With RPBE, we obtain for the (001) surface of Ni₄Pb₃Si (P2₁/m) (remark: relaxed again to a volume 8% larger than its try's) a ΔE_H (RPBE) of 0.10 eV.
Calculations on ZrMnGe₂ (Pbam) with r²SCAN yield a rigidity modulus of 79 GPa and a Young's modulus of elasticity of 184 GPa.
Calculations on Ba₁₆Zr₁₂Ti₃GeO₄₈ (Fm3̄m) with r2SCANh yield a computed SOC-corrected band gap of 4.01 eV, a volumetric mass density of 6.26 g/cm^3 and an energy above the convex hull of competing phases of 17 meV per atom.
Calculations on the (310) surface of Ag₃AuTe₂ (I4₁32) with r2SCAN+rVV10 (remark: perhaps lowered by a distortion) yield a surface energy γ of 0.55 J/m².
With the study of a defect (r2SCAN, against HSE06's band edges), we obtain for Sn on Sb's site in Zn2Si2SbAs3 (C2) a defect formation energy E_f (E_F at midgap, most favorable chemical potentials) of 0.84 eV.
With HSE06+D3, we obtain for CuIn₃P₂Te₂ (P4̄m2) a formation energy of -0.30 eV atom⁻¹.
Calculations on the Beᵢ defect in Y₃IrO (Cmcm) with r²SCAN yield a Be binding energy (one added atom) of -1.10 eV, a relaxation volume of one Be interstitial of 13.8 Å^3 and a change in total cell magnetisation on addition of one beryllium atom of 0.00 Bohr magnetons.
Calculations on CTGS (P321) with HSE06 (on a learned potential's structures, which DFT didn't relax again where its forces were small, with any size correction from that potential's own relaxations, and in HSE06's lattice) yield a HSE06 3D percolation barrier for interstitial H migration of 1.082 eV.
With r2SCAN+rVV10, we obtain for Mg2Rh (I4/mmm) a rigidity modulus of 49 GPa and a Young's modulus of elasticity of 120 GPa.
Calculations on Hg₄CdSe₄S (Imm2) with r²SCAN yield a net magnetization of 0.00 Bohr magnetons per atom.
Calculations on Zr6Ni7Al16 (Fm-3m) with r²SCAN yield a volumetric mass density of 5.32 g/cm^3, an energy above the convex hull of competing phases of -29 meV per atom, a cohesive energy of 4.96 eV atom⁻¹ and an electronic DOS g(E_F) of 0.43 per eV per atom.
With HSE, we obtain for BaAg₆F₁₂ (R3̄m) a computed band gap E_g of 0.23 eV.
Calculations on the V_{N}× defect in ZnTi₅N₆ (C2/m) (N-rich conditions) with r²SCAN yield a ΔE_f of 2.74 eV.
Calculations on GaSbO4 (Cmmm) with HSE yield a computed band gap E_g of 3.16 eV.
With r²SCAN, we obtain for the (110) surface of Pd₄GaGe₃ (Cm) a surface energy γ of 0.98 J/m².
Calculations on K₂CuNbSe₄ (Fddd) with the study of doping limits (r2SCAN+rVV10, against HSE06's band edges) yield an n-type doping limit (E_CBM − E_F) of 0.34 eV, a p-type Fermi level limit above E_v of -0.22 eV and a lesser of the p-type doping limit above E_V and the n-type doping limit below E_C of -0.22 eV.
Calculations on Ta₃Ru₄Cu (Im3̄m) with r²SCAN yield a computed band gap E_g of 0.00 eV.
Calculations on the (100) surface of Ca₃Zr₂O₇ (Cmc2₁) with r²SCAN yield a surface energy γ of 0.97 J/m².
Calculations on CaInCrS4 (Imma) with r²SCAN yield a K_0 of 69 GPa.
With the study of doping limits (r2SCAN, against HSE06's band edges), we obtain for Na2MgSiO4 (Pc) an n-type doping limit (E_CBM − E_F) of 0.03 eV and a p-type Fermi level limit above E_v of 1.42 eV.
With r²SCAN, we obtain for the (310) surface of Hf4ZrC5 (I4/m) a work function Φ of 4.13 eV.
Calculations on the (211) surface of Zr6Rh7Ga16 (Fm-3m) with GGA-PBEsol yield a surface energy γ of 1.72 J/m².
With r2SCAN+rVV10, we obtain for Cu₂HgSnTe₂Se₂ (C2) a volumetric mass density of 6.63 g/cm^3, an energy above the convex hull of competing phases of 23 meV per atom and a cohesive energy of 3.09 eV atom⁻¹.
Calculations on Mg₈Mn₃O₁₁ (R3̄m) with r2SCAN+U yield a formation energy of -2.74 eV atom⁻¹.